Compound; Space group; Theory; Remark; Result
calcium subnitride; Fd-3m, no. 227; r2SCAN meta-GGA; -; electrons outside the atoms per formula unit 0.52
Rh4ZnGe2; P4/mmm, no. 123; r2SCAN meta-GGA; -; "permittivity at 633 nm (ε1) -0.07; permittivity at 633 nm (ε2) 16"
Zr4Ru3Rh; Pmmm, no. 47; r2SCAN meta-GGA; -; "elastic constant (C11) 305 GPa; elastic constant (C12) 129 GPa; elastic constant (C13) 128 GPa; elastic constant (C22) 278 GPa; elastic constant (C23) 155 GPa; elastic constant (C33) 279 GPa"
Mo3Se2S4; P3m1; r2SCAN+rVV10; -; "calculated least direct gap slope with log volume -1.55 eV; hydrostatic bulk modulus 35.8 GPa"
LaZn3Ga4; P4/mmm, no. 123; r2SCAN meta-GGA; -; "plasma frequency 4.81 eV; rms Fermi velocity 9.53 ×10⁵ m/s; resistivity times mean free path 22.4 ×10⁻¹⁶ Ω m²; lowest plasma frequency 3.34 eV; highest plasma frequency 5.40 eV; resistivity times mean free path along best axis 18.7 ×10⁻¹⁶ Ω m²"
Ca4Cu; C2/m, no. 12; r2SCAN meta-GGA; metallic, and in good metals electrons carry most of the heat; "electronic thermal conductivity by Wiedemann Franz at 300 K 33 W/(m K); bulk over shear modulus 2.79; longitudinal sound speed 3.80 km/s; transverse sound speed 1.87 km/s; mean sound speed 2.10 km/s; Debye temperature 192 K; minimum lattice thermal conductivity 0.39 W/(m K)"
Sc2Pd5Ge; Pbam; r2SCAN meta-GGA; -; "states at the Fermi level per eV per atom of its element (Sc 3d) 0.56; states at the Fermi level per eV per atom of its element (Pd 4d) 0.29; states at the Fermi level per eV per atom of its element (Ge 4s) 0.12; states at the Fermi level per eV per atom of its element (Ge 4p) 0.54"
Hf4Ag3Au; P4mm, no. 99; r2SCAN meta-GGA; -; "reflectance (450 nm) 56 %; reflectance (550 nm) 52 %; reflectance (633 nm) 51 %; reflectance (650 nm) 51 %"
Ni2Zn3; R-3m, no. 166; r2SCAN meta-GGA; -; "plasma frequency 5.55 eV; rms Fermi velocity 6.90 ×10⁵ m/s; resistivity times mean free path 11.4 ×10⁻¹⁶ Ω m²; lowest plasma frequency 4.40 eV; highest plasma frequency 6.04 eV; resistivity times mean free path along best axis 9.93 ×10⁻¹⁶ Ω m²"
Ta3Ir; Pm-3n, no. 223; r2SCAN meta-GGA; -; states at the Fermi level 0.30 per eV per atom
HfZrFeSi2; C2/m, no. 12; r2SCAN meta-GGA; -; "mean Bader charge (Hf) 1.52 e; mean Bader charge (Zr) 1.37 e; mean Bader charge (Fe) -0.56 e; mean Bader charge (Si) -1.16 e"
TiVIr6; P4/mmm, no. 123; r2SCAN meta-GGA; -; "nearest neighbours (Ir–Ir) 2.67 Å; nearest neighbours (V–Ir) 2.69 Å; nearest neighbours (Ti–Ir) 2.71 Å"
EuAlSn; P63/mmc, no. 194; r2SCAN meta-GGA; -; magnetic moment 2.3 μB per atom
Ga8O5(BO4)(BO3)3; Cm, no. 8; r2SCAN meta-GGA; -; "gap slope with pressure 49.5 meV/GPa; calculated gap slope with log volume -6.88 eV; calculated least direct gap slope with log volume -7.02 eV; hydrostatic bulk modulus 139 GPa"
Rb8PaO6; R-3; r2SCAN+rVV10; -; "nearest neighbours (Pa–O) 2.23 Å; nearest neighbours (Rb–O) 2.64 Å"
C16H24N6O6S2; P-1; r2SCAN+rVV10; -; electron effective mass 2.90 electron masses